r2SCAN+rVV10 predicts that diamond(100)-(2×1), with one H on each dimer atom, after replacing 15.8 H per nm² by Br (1.01 nm² cell) (remark: a rebuilt layer, which a real surface needn't reach; from a provisional projection) has a mean C–C back-bond ICOHP before modification (intact bonds, lifted surface C bonded to 1 added Br) of -10.65 eV and an average ICOHP per intact back bond to C on the modified surface (raised surface C coordinated by 1 added Br) of -15.61 eV.